Simulation summary

1. Zr$_2$Ir$_2$GaAl [P$\bar{6}$m2, hexagonal]: AM05 (remark: doubtful: it relaxed to a cell whose proportions differ from the given one's by over 8%) calculated E$_g$ 0.00 eV
2. Zn$_3$Al$_2$O$_6$ [R3m, rhombohedral]: vdW-DF-cx calculated E$_g$ 1.77 eV
3. TiSHCl [R3m], on the lattice of ZrSHCl: rVV10 calculated E$_g$ 0.95 eV
4. C$_9$H$_7$P$_3$ [P$\bar{1}$, triclinic]: r2SCAN+rVV10 calculated E$_g$ 1.43 eV